DFT (r2SCAN) predicts that V_O near the interface of m-HfO2 (001) over amorphous SiO2 (at a depth of 4.6 Å in amorphous SiO2 from interface 2, 2-fold coordinated by Si) (remark: one site in one model; a metastable level in HSE06; the same calculation in HSE06 missed its lab check) has a transition level above valence band of monoclinic HfO2 (+1/0) of 0.46 eV.